When Cr3Si-type Mo3Si (-1.5% uniaxial strain along [001]) is calculated with PBEsol, the E(ε) − E(0) is 4.725 meV atom⁻¹ and the uniaxial tensile stress (negative in compression) is -6.953 GPa.
We ran PBEsol+SOC on PtCo2GeSi2 (space group P4/mmm, No. 123) (on the lattice of Co2NiGeSi2) and found that its average DOS within approximately ±0.2 eV of the Fermi level is 0.793 states/eV per atom.
When SrTiN2O8 (space group C2/c) (-3.6% biaxial strain in the (100) plane, other dimensions held) is calculated with HSE06, the theoretical min. direct gap is 3.851 eV.
When titanite-type CaGe2O5 (space group C2/c, No. 15) (at 8 GPa) is calculated with PBEsol, the mh* (harmonic average over directions) is 2.587 mₑ and the median photon energy of the optical transitions is 9.946 eV.
When AlNi2Ca (space group P4/mmm, No. 123) is calculated with PBEsol, the average DOS within approximately ±0.2 eV of the Fermi level is 0.565 states/eV per atom, the modulus of rigidity (Hill average) is 35.35 GPa, the E_Hill is 93.69 GPa, the elastic constant C11 is 105.2 GPa, the elastic constant C12 is 77.96 GPa and the elastic constant C13 is 74.84 GPa.
When RuCo (space group Pmma) is calculated with BEEF-vdW (remark: doubtful), the E_f is 0.12 eV per atom.
When C4F4S3 (space group P-1) is calculated with r2SCAN+D3(BJ) (remark: doubtful), the electron effective mass m* is 2.89 mₑ.
We ran HSEsol on AlLuZnSe4 (space group I-4, No. 82) (at 4 GPa) and found that its theoretical min. direct gap is 2.708 eV and its median photon energy of the optical transitions is 5.497 eV.
When Ta3B2 (space group P4/mbm, No. 127) (+1.5% uniaxial strain along [100], other dimensions held) is calculated with r2SCAN-L, the theoretical VBM–CBM gap is 0.00 eV.
We ran PET-OMat-S (machine-learned potential) on Al2Pt2CoCrTi2 (space group Pmmm, No. 47) and found that its E_f is -0.65 eV per atom.
When Pd2UGe2 (space group I4/mmm, No. 139) is calculated with rVV10 (remark: not the ground state), the atomic volume is 19.0 Å³ per atom.
When Ga2Ca3O6 (space group I4/mmm, No. 139) is calculated with PBEsol, the mh* (harmonic average over directions) is 1.040 mₑ, the modulus of rigidity (Hill average) is 43.84 GPa, the E_Hill is 118.7 GPa, the elastic constant C11 is 183.8 GPa and the elastic constant C12 is 171.4 GPa.